Formula  Case  Functional  Remark  Activation barrier (from the adsorbed state) [eV]  Transition-state energy (relative to the separated reactants) [eV]
methylated amorphous SiO2 (a model of SiOCH), with 2.8 Si-CH3 and 1.4 OH per nm²  reaction hexyne → C6H10(CH3)* (in which the surface's Si-C bond parts, with what it took from the surface in brackets; hexyne = 3-hexyne), 1.45 nm² cell  rev-vdW-DF2//r2SCAN+rVV10  r2SCAN+rVV10 missed its lab check on barriers; one patch of a glass that a learned potential made; the slab may have a lower form  3.55  2.83